## monoclinic zirconium dioxide [P2$_{1}$/c], Y-Ge pair (Y$_\text{Zr}$–Ge$_\text{Zr}$), charge -1, atom: Y with 7 O at 2.17 to 2.40 Å, part of the defect
HSE06 ΔSCF on r2SCAN geometries results
remark: such values missed their lab check, which had only other elements
Y 3d XPS chemical shift vs. Y on the Zr site (q = -1): 0.32 eV

## (2×1)-reconstructed Si(100) surface with each dimer capped by one NH$_{2}$ and one H and all NH$_{2}$ on the same side of the row, band of the antisymmetric C-H stretch of CH3 bonded to C (6 modes per cell) at the reacting site after the step N-H* + Hf(NEtMe)4 → N-Hf(NEtMe)3* + HNEtMe, computational cell 1.2 nm² in area
r2SCAN+rVV10 results
remark: the product may have lower forms
intensity-weighted average harmonic wavenumber: 3086 cm^-1
anharmonic frequency (Morse estimate): 2957 cm^-1
harmonic frequency of the deuterated isotopologue (D replacing H): 2285 cm^-1

## GeO$_{2}$ glass, reaction Ge-O + HBr → Ge-Br + H-O of one molecule with one Ge-O bond, a single 1.74 Å bond, picked for its low product energy, between the attacked Ge (bound to 4 O) and the leaving O (bound to 2 Ge, bond angle 136°)
r2SCAN on r2SCAN+rVV10 geometries results
remark: the same calculation in r2SCAN+rVV10 missed its lab check on reaction energies; a learned potential made the glass; the attacked bond doesn't fully break
E(product) − E(empty glass) − E(free molecule): -0.82 eV

## NbN (niobium mononitride) [P$\bar{6}$m2], vacancy-assisted Rh migration, on the Nb sublattice, in a pair with one Nb vacancy
DFT (r2SCAN) results
Bader charge on Rh in the most stable configuration: 0.35 e
Rh magnetic moment in the lowest-energy configuration: 0 μ_B
ground-state relaxation volume: -3.1 Å3
shortest Rh–N interatomic distance in the most stable configuration: 1.97 Å